{"compound": "Cu₃TiTe₄", "space_group": "P4̄3m", "method": "r2SCAN+rVV10", "average volume per atom [Å³/atom]": 25}
{"compound": "CsRb₂PtO₄", "space_group": "Immm", "method": "r²SCAN", "average volume per atom [Å³/atom]": 22}
{"compound": "SrMgPd", "space_group": "P-62m", "method": "r²SCAN", "free-carrier plasma frequency [eV]": 3.89, "vF,rms [×10⁵ m/s]": 6.52, "product of resistivity and mean free path [×10⁻¹⁶ Ω m²]": 22.3, "min. plasma freq. [eV]": 3.83, "largest principal plasma frequency [eV]": 3.99, "ρ0λ along the best axis [×10⁻¹⁶ Ω m²]": 20.9}
{"compound": "Y₃MgRhIr₂In₂", "space_group": "Amm2", "method": "r²SCAN", "average volume per atom [Å³/atom]": 21}